Simulation summary

Compound & Symmetry & Functional & Result \\
\hline
monoclinic Cs$_2$RbNbSe$_3$Te & Cm & MACE-MPA-0 (machine-learned potential) & VRH shear modulus G 4.58 GPa; VRH-averaged elastic modulus E 12.28 GPa; frequency of the highest optical mode at Γ in the computed cell 296.4 1/cm; mixing enthalpy with respect to R3m Rb$_3$NbSe$_3$Te and R3m Cs$_3$NbSe$_3$Te -0.014 meV atom⁻¹; Poisson's ratio (Hill) 0.340; longitudinal sound velocity v$_l$ (polycrystalline) 2.184 km/s \\
monoclinic BaSr$_3$CaO$_5$ & Cm & PBEsol & VRH shear modulus G 52.73 GPa; VRH-averaged elastic modulus E 132.6 GPa; frequency of the highest optical mode at Γ in the computed cell 371.5 1/cm; Poisson's ratio (Hill) 0.258; longitudinal sound velocity v$_l$ (polycrystalline) 5.629 km/s; aggregate shear-wave velocity V$_S$ 3.217 km/s \\
tetragonal SrCa$_3$Hg$_2$Ge$_2$ & P-4m2 & PBEsol & VRH shear modulus G 31.40 GPa; VRH-averaged elastic modulus E 76.23 GPa; frequency of the highest optical mode at Γ in the computed cell 195.1 1/cm; mixing enthalpy with respect to Fm-3m Sr$_2$HgGe and Fm-3m Ca$_2$HgGe 6.221 meV atom⁻¹; Poisson's ratio (Hill) 0.214; longitudinal sound velocity v$_l$ (polycrystalline) 3.752 km/s \\
In3GaAs3Sb & R3m & MACE-MPA-0 (machine-learned potential) & VRH shear modulus G 21.30 GPa; VRH-averaged elastic modulus E 55.91 GPa; elastic stiffness c11 84.88 GPa; elastic stiffness c12 35.26 GPa; elastic stiffness c13 29.19 GPa; elastic stiffness c33 90.96 GPa \\